Computed values

| compound | space group | system | theory | remark | defect formation energy [eV] |
|---|---|---|---|---|---|
| zinc-blende indium phosphide | - | neutral P_In defect, P-rich environment, 32 atoms per supercell | SevenNet-l3i5 (machine-learned potential) | - | 1.06 |
| Sc3Al2N5 | R-3m | neutral Vac_Sc defect (site 2 of 2), 40-site supercell, all Δμ = 0 relative to the elemental phases | DFT (PBE) | doubtful: it includes the strain energy of another functional's geometry | 8.91 |
| SnPtTe4 | P2/m | neutral Sn-on-Pt antisite, 24-atom cell, from the pure elements | DFT-LDA | doubtful: it includes the strain energy of another functional's geometry | 0.96 |
| In2GeSiO7 | Cm | neutral O_i defect, 33-site supercell, all Δμ = 0 relative to the elemental phases | DFT (PBEsol) | - | 1.58 |
| Pt2Si3 | P63/mmc | neutral Pt vacancy, 30-atom cell, Pt-rich | DFT (PBE) | - | 2.35 |
| HZO | P-4m2 | neutral Vac_Hf defect, 24-site supercell, all Δμ = 0 relative to the elemental phases | DFT-LDA | doubtful: it includes the strain energy of another functional's geometry | 17.74 |
| Ga4Al3Sb7 | Cm | neutral Vac_Sb defect (site 4 of 7), 42-site supercell, all Δμ = 0 relative to the elemental phases | PET-MAD-S 1.6 (machine-learned potential) | - | 3.42 |
| aluminum fluoride | Pm-3m | neutral Vac_F defect, F-rich environment, 32 atoms per supercell | DFT (PBEsol) | - | 6.88 |
| Zn5Se2Te3 | Cm | neutral Te-on-Se antisite (site 1 of 2), 30-atom cell, from the pure elements | DFT (PBEsol) | - | 0.44 |
| Zr3TiN2 | Amm2 | neutral Vac_Zr defect (site 1 of 2), 24-site supercell, all Δμ = 0 relative to the elemental phases | DFT (PBE) | - | 3.34 |
| BiSb3Te6 | Cm | neutral Bi_Sb defect (site 1 of 3), 30-site supercell, all Δμ = 0 relative to the elemental phases | PBE+D3(BJ) | - | -0.25 |
| Mg4AlSb | R-3m | neutral Vac_Sb defect, 24-site supercell, all Δμ = 0 relative to the elemental phases | PBE+D3 | doubtful: it includes the strain energy of another functional's geometry | 2.45 |